Calculated properties

Calculations on the (110) surface of TiCrIrZn (F-43m) (6.4 Å film) with r2SCAN meta-GGA (remark: doubtful) yield a net moment of 0.78 μB/atom. With HISS, we obtain for the FeHfNiSi2(100) surface (I-4m2, No. 119) (film thickness 3.7 Å) an ionization energy of 4.25 eV. With HSE06 hybrid DFT, we obtain for neutral selenium on the sulfur site (SeS) (site 2 of 5) in Cd2S5Se3Zn6 (P3m1, No. 156) (supercell size: 48 atoms) a mean outward shift of the defect site's first shell of neighbours of 0.085 Å and a largest shift of a host atom of 0.091 Å. With DFT (PBEsol), we obtain for germanium incorporated on the bismuth sublattice (GeBi) in Ba2Bi2O2Se3 (C2/m, No. 12) (1 of 6 replaced) a substitution energy of 0.67 eV. With HSE06 hybrid DFT, we obtain for SnGeZrF8 (Cm) (remark: doubtful) a mean electron mass of 1.14 m_e. With DFT (PBEsol), we obtain for the Mn2PdPt(110) surface (Pmmm, No. 47) (film thickness 8.9 Å) (remark: not the ground state) a surface energy of 1.62 J/m2. Calculations on aluminum incorporated on the germanium sublattice (AlGe) (site 8 of 11) in Ge11Si5 (R3m, No. 160) (9.09% Al substitution) with r²SCAN+rVV10 yield a computed gap between filled and empty levels of 0.000 eV. Calculations on the (100) surface of MgZr (P4/nmm) (9.2 Å film) with HSE06 hybrid DFT yield a density of states within about 0.2 eV of the Fermi level of 0.754 states/eV per atom. With r²SCAN+D3(BJ)-ATM, we obtain for arsenic incorporated on the sulfur sublattice (AsS) (next to 3 Sn) in S4Se4Sn3Zr (C2/m, No. 12) (25% As substitution) a computed widest gap near the Fermi level of 0.312 eV and a computed gap between filled and empty levels of 0.000 eV. With r2SCAN meta-GGA, we obtain for the Pt3Sn(0001) surface (P63/mmc, No. 194) (film thickness 6.9 Å) a density of states within about 0.2 eV of the Fermi level of 0.904 states/eV per atom. With HISS, we obtain for the BiMgRb(100) surface (P4/nmm, No. 129) (film thickness 7.4 Å) a computed band gap of 0.93 eV. Calculations on the Au4Cu5Ni(110) surface (P4/mmm, No. 123) (film thickness 4.1 Å) with r²SCAN+rVV10 yield a surface energy of 1.70 J/m2. With r²SCAN+D3(BJ), we obtain for a neutral missing oxygen atom (VO) (next to 1 Al) in AlMoO8Sr4 (Cmmm, No. 65) (supercell size: 28 atoms) (remark: doubtful: differences from other cells or methods may come from unequal k-meshes, smearings or other settings) a largest spin moment on one atom of 1.147 μB. With PBEsol+DMFT, we obtain for chlorine incorporated on the fluorine sublattice (ClF) (site 3 of 3) in Cs3CuF6 (P-1, No. 2) (1 of 18 replaced) a largest lasting moment of a d shell in the paramagnet of 1.829 μB and a largest instantaneous moment of a d shell of 1.869 μB. With HSE06 hybrid DFT, we obtain for a neutral B interstitial in PuOsB4 (Cmmm) (24-atom cell) (remark: not the ground state) a density of states within about 0.4 eV of the Fermi level of 0.166 states/eV per atom, a spin polarisation near the Fermi level of 3.22 %, a net spin moment of the cell of 19 μB and a largest spin moment on one atom of 4.399 μB. Calculations on the (001) facet of pentamagnesium digallide (Mg5Ga2) (C2/c, No. 15) (film thickness 11.3 Å) with HSE12s yield a computed band gap of 0.00 eV.